Computed values

- HfTi3As2P2 (P3m1), Se substituting for P (next to 6 Ti), 1 in 8: r2SCAN+SOC substitution energy E$_{sub}$ 0.4 eV
- K2Te3 (Pnma), Cs substituting for K, 1 in 24: HSE06 substitution energy E$_{sub}$ 0.0 eV
- cubic perovskite BaNbO$_3$ (Pm$\bar{3}$m), Cs$_{Ba}$, 1 in 8: SevenNet-0 (machine-learned potential) substitution energy E$_{sub}$ 2.1 eV
- double perovskite strontium aluminum tantalate (Fm$\bar{3}$m), Au$_{Ta}$, 1 in 4: HSE06 substitution energy E$_{sub}$ 13.0 eV
- orthorhombic-II hafnium(IV) oxide, In$_{Hf}$, 1 in 8: r2SCAN (remark: doubtful) substitution energy E$_{sub}$ 8.1 eV
- tetragonal YNi$_3$Si$_3$ (I4/mmm), Au$_{Ni}$ (5-fold site), 1 in 12: r2SCAN+rVV10 substitution energy E$_{sub}$ 1.1 eV
- rhombohedral SnSb$_2$Te$_4$ (R$\bar{3}$m), Hg$_{Sb}$, 1 in 8: r2SCAN+rVV10+SOC (remark: doubtful: it includes the strain energy of another functional's geometry) substitution energy E$_{sub}$ 0.1 eV
- SrCaNi4Sn2 (P-6m2), In substituting for Sn, 1 in 8: r2SCAN substitution energy E$_{sub}$ 0.6 eV
- monoclinic MgCu$_2$SiS$_3$Se (Cm), Cl$_{S}$ (site 1 of 2), 1 in 15: BEEF-vdW (remark: doubtful: it includes the strain energy of another functional's geometry) substitution energy E$_{sub}$ 1.1 eV
- KTaO3 (Pm-3m), Li substituting for Ta, 1 in 8: PBEsol substitution energy E$_{sub}$ 12.5 eV
- rock-salt MgSe (Fm-3m), Be substituting for Mg, 1 in 27: r2SCAN substitution energy E$_{sub}$ 2.3 eV
- hexagonal MoAl$_5$ (P6$_3$22), Sn$_{Al}$ (site 2 of 3), 1 in 30: rev-vdW-DF2 (remark: doubtful: it includes the strain energy of another functional's geometry) substitution energy E$_{sub}$ 1.1 eV
- A15 Nb$_3$Te, I$_{Te}$, 1 in 8: r2SCAN+SOC substitution energy E$_{sub}$ 2.2 eV
- cubic LaHg$_2$Zn (Fm$\bar{3}$m), Cd$_{Zn}$, 1 in 8: PBEsol (remark: doubtful) substitution energy E$_{sub}$ -0.4 eV
- Mn3N2 (P4/mmm), C substituting for N, 1 in 16: PET-OMat-S (machine-learned potential) substitution energy E$_{sub}$ 0.9 eV
- GeAsSe, P substituting for As in a sheet, 1 in 12: HSE06 (remark: doubtful: it includes the strain energy of another functional's geometry) substitution energy E$_{sub}$ 0.2 eV